Simulation summary

LDA gives Cr at the Nb position (Cr<sub>Nb</sub>) in C40 niobium disilicide (P6<sub>4</sub>22, hexagonal) (16.7% Cr) a near-Fermi-level density of states (DOS, window half-width ≈ 0.4 eV) of 0.365 states/eV per atom.
PBEsol gives Li substituting for Mg in SrCa3Mg (Pm-3m) (1 in 6) a near-Fermi-level density of states (DOS, window half-width ≈ 0.4 eV) of 1.114 states/eV per atom.
PBEsol gives La at the Ca position (La<sub>Ca</sub>) in rhombohedral CaTaAs<sub>2</sub> (R-3m, rhombohedral) (1 in 7) a near-Fermi-level density of states (DOS, window half-width ≈ 0.4 eV) of 0.441 states/eV per atom.
r2SCAN predicts that a neutral missing Rb atom (Va<sub>Rb</sub>) in orthorhombic RbVSe<sub>2</sub> (Fddd, orthorhombic) (32-atom cell) has a near-Fermi-level density of states (DOS, window half-width ≈ 0.4 eV) of 0.431 states/eV per atom, a degree of spin polarisation around E<sub>F</sub> of 86.90 %, a cell spin magnetic moment of 15 Bohr magnetons and a largest local spin magnetic moment μ<sub>spin</sub> of 1.833 Bohr magnetons.
r2SCAN+SOC predicts that TiTa2NbMo4 (R-3m) has a near-Fermi-level density of states (DOS, window half-width ≈ 0.4 eV) of 0.960 states/eV per atom.
r2SCAN predicts that a neutral missing S atom (V<sub>S</sub>) in tetragonal Sr<sub>2</sub>Sc<sub>2</sub>Bi<sub>2</sub>S (I4/mmm, tetragonal) (35-atom cell) has a near-Fermi-level density of states (DOS, window half-width ≈ 0.4 eV) of 0.911 states/eV per atom.
r2SCAN gives tetragonal Y<sub>2</sub>NiN<sub>2</sub> (I4/mmm, tetragonal) a near-Fermi-level density of states (DOS, window half-width ≈ 0.4 eV) of 0.271 states/eV per atom.
r2SCAN gives Ru at the Co position (Ru<sub>Co</sub>) (site 2 of 4) in monoclinic Sc<sub>3</sub>Co<sub>8</sub>Cu (Cm, monoclinic) (1 in 24) a near-Fermi-level density of states (DOS, window half-width ≈ 0.4 eV) of 0.816 states/eV per atom, a degree of spin polarisation around E<sub>F</sub> of -55.57 %, a cell spin magnetic moment of 31.65 Bohr magnetons and a largest local spin magnetic moment μ<sub>spin</sub> of 1.798 Bohr magnetons.
r2SCAN gives B at the O position (B<sub>O</sub>) (site 2 of 3) in orthorhombic Fe<sub>3</sub>O<sub>4</sub> (ferrosoferric oxide) (Amm2, orthorhombic) (1 in 24) a near-Fermi-level density of states (DOS, window half-width ≈ 0.4 eV) of 0.277 states/eV per atom, a degree of spin polarisation around E<sub>F</sub> of 8.97 %, a cell spin magnetic moment of 1.414 Bohr magnetons and a largest local spin magnetic moment μ<sub>spin</sub> of 3.882 Bohr magnetons.
rMS-RPBEl predicts that a neutral Cu-on-Ag antisite (Cu<sub>Ag</sub>) in cubic AgCu<sub>4</sub>In (F-43m, cubic) (24-atom cell) has a near-Fermi-level density of states (DOS, window half-width ≈ 0.4 eV) of 0.353 states/eV per atom.
PBEsol predicts that Hf at the Ca position (Hf<sub>Ca</sub>) in monoclinic Ca<sub>2</sub>YPt<sub>9</sub> (C2/m, monoclinic) (1 in 6) has a near-Fermi-level density of states (DOS, window half-width ≈ 0.4 eV) of 0.660 states/eV per atom.
TM predicts that Ir substituting for Pt (site 1 of 2) in Co4Pt3Pd (P4/mmm) (8.33% Ir) has a near-Fermi-level density of states (DOS, window half-width ≈ 0.4 eV) of 1.027 states/eV per atom, a degree of spin polarisation around E<sub>F</sub> of -53.96 %, a cell spin magnetic moment of 36.35 Bohr magnetons and a largest local spin magnetic moment μ<sub>spin</sub> of 1.953 Bohr magnetons.